Calculated properties

[r²SCAN with half a core hole] amorphous phase of InGaZnO4 (270 K/ps quench), O atom (of those within 4 Å) whose 1s level changes most at an O vacancy (charge +2) (remark: such values missed their lab check; a learned potential made the glass; some sites aren't minima in HSE06; some sites include a lasting rearrangement of the glass): onset of the O K-edge absorption (where the cross-section reaches 0.25 Mb, with 1 eV broadening, calibrated to ZnO's measured peak, mean over 16 sites) = 531.82 eV, onset of the O K-edge absorption (where the cross-section reaches 0.25 Mb, with 1 eV broadening, calibrated to ZnO's measured peak, lowest of 16 sites) = 530.31 eV, onset of the O K-edge absorption (where the cross-section reaches 0.25 Mb, with 1 eV broadening, calibrated to ZnO's measured peak, highest of 16 sites) = 532.87 eV, scatter (1σ) of the onset of the O K-edge absorption (over 16 sites) = 0.77 eV, onset of the O K-edge absorption (where the cross-section reaches 0.25 Mb, with 1 eV broadening, calibrated to ZnO's measured peak, mean over the 3 sites where it's bonded to 1 In and 2 Ga) = 532.40 eV, onset of the O K-edge absorption (where the cross-section reaches 0.25 Mb, with 1 eV broadening, calibrated to ZnO's measured peak, mean over the 4 sites where it's bonded to 1 In, 1 Ga and 2 Zn) = 531.95 eV